Computed values

| formula | symmetry | system | experiment | theory | remark | result |
|---|---|---|---|---|---|---|
| yttrium tantalum oxide YTaO4 | P-4m2, No. 115 | - | YTaO4 (phase not stated): optical gap = 5.2 eV (luminescence excitation spectrum) | hybrid DFT (HSE06) | - | calculated band gap 4.0 eV |
| GeGaSbSe4 | - | sheet | - | DFT (PBEsol) | - | ionization potential 5.2 eV |
| lithium zirconium nitride Li2ZrN2 | P-3m1, No. 164 | uniaxial strain ∥ [11-20]: +1.5% | - | PET-OMat-S+D3(BJ) (machine-learned potential) | - | energy relative to the unstrained cell 2.364 meV/atom; uniaxial stress, positive in tension 5.079 GPa |
| Zn6GaAl3O12 | Cm | - | - | MACE-MPA-0 (machine-learned potential) | - | volume 11 Å³ per atom |
| V2S3Se | - | two-dimensional crystal | - | DFT (r2SCAN) | doubtful | ionization potential 6.0 eV |
| Cs4As3Cl3 | Cm, No. 8 | -2% isotropic strain within the (001) plane | - | DFT (PBEsol) | - | volume 39 Å³ per atom |
| strontium titanium oxide SrTiO3 | R3m, No. 160 | lattice parameters set to BaTiO3 values | unstrained SrTiO3 (Pm-3m): smallest direct gap = 3.74 eV (photoelectrolysis quantum efficiency) | GW (G0W0@PBE) | - | calculated smallest direct gap 4.826 eV |
| Fe2Cu2AsSb | P4mm, No. 99 | - | - | DFT (PBE) | - | net magnetic moment 0.8 μB per atom |
| Pb2SnTiO6 | P4/mmm | - | - | SevenNet-l3i5 (machine-learned potential) | - | bulk modulus 156 GPa |
| CrVS4 | P-6m2 | +0.75% biaxial strain in the (0001) plane | - | DFT (LDA) | - | net magnetic moment 0.0 μB per atom |
| cesium rubidium hydride CsRbH2 | P4/mmm, No. 123 | - | - | PBE+SOC | - | mean electron effective mass 0.45 electron masses |
| intermetallic LaMn4In8 | I4/mmm, No. 139 | - | - | PW91 | - | net magnetic moment 0.8 μB per atom |
| Pb4ICl7 | Pm, No. 6 | - | - | PBE+D3(BJ) | - | calculated band gap 3.1 eV |
| InAgSTe | I212121, No. 24 | uniaxial strain ∥ [010]: -1.5% | - | DFT (PBEsol) | doubtful: the gap is so narrow that the bands may be crossed or inverted | calculated band gap 0.1 eV |
| W3CrN4 | P3m1 | - | - | DFT (PBEsol) | - | density of states within about 0.2 eV of the Fermi level 0.546 states/eV per atom; spin polarisation near the Fermi level 9.52 %; largest spin moment on one atom 1.470 μB |
| manganese cobalt boride Mn3CoB4 | Pm, No. 6 | - | - | PET-OMat-S (machine-learned potential) | - | lowest optical phonon at the zone centre (negative if imaginary) 203.4 cm⁻¹ |